Computed values

1. ErZr3Ru4 in Im-3m: r2SCAN+U theoretical density 9.90 g cm⁻³, DOS at E_F 0.27 per eV per atom
2. YNbOTe2 in R-3m: HSE06+D3 theoretical density 7.26 g cm⁻³, E_compound − E_competing phases 125 meV/atom
3. tetragonal ADA (ammonium dihydrogen arsenate): r2SCAN theoretical density 2.36 g cm⁻³, E_compound − E_competing phases 34 meV/atom, atomisation energy per atom 3.68 eV per atom; vs lab value: density 2.311 g/cm³ (tetragonal)
4. ScZr2N3 in P-3m1: r2SCAN theoretical density 6.30 g cm⁻³, E_compound − E_competing phases 22 meV/atom, atomisation energy per atom 6.99 eV per atom, DOS at E_F 0.25 per eV per atom